ordered GaSb0.5As0.5 (space group No. 31), 2/2 SL by DFT (PBEsol) → mean distance from As to its 4 nearest neighbours 2.477 Å
AlGaAsP (space group No. 25), 1/1 SL by DFT (PBEsol) → mean distance from As to its 4 nearest neighbours 2.438 Å
Ga4P2SbAs (space group No. 8), 1/1 SL by DFT (PBEsol) → mean distance from As to its 4 nearest neighbours 2.460 Å, mean distance from Sb to its 4 nearest neighbours 2.564 Å
In3AlAs2P2 (space group Cm), 4 + 4 superlattice by DFT (PBEsol) → mean distance from As to its 4 nearest neighbours 2.579 Å, mean distance from P to its 4 nearest neighbours 2.514 Å
CoMnAs2P2 (space group No. 3), 2/2 SL by DFT (PBEsol) → mean distance from As to its 4 nearest neighbours 2.355 Å, mean distance from P to its 4 nearest neighbours 2.286 Å
ordered Ga0.5Al0.5As (space group No. 8) by DFT (PBEsol) → mean distance from As to its 4 nearest neighbours 2.456 Å